Crystal, System, Functional, Remark, "Surface energy (mean of both faces, relative to the crystal and free O2 at 0 K) [J/m2]", Energy with respect to the bulk monoclinic (P21/c) phase and isolated O2 at 0 K [meV per cation], Reaction energy per O added to the bare film as a peroxide from O2 (negative if favourable) [eV], Vacuum-level difference ΔE_vac between the two sides (absolute value) [eV]
freestanding (-111)-oriented monoclinic ZrO2 (P21/c) thin film with a thickness of 5 cation layers, with 1 × (O added as a peroxide) on each face per 44 Å² cell, LDA on r2SCAN+rVV10 geometries, not checked against measurements, 1.20, 333.3, -0.250, 0.00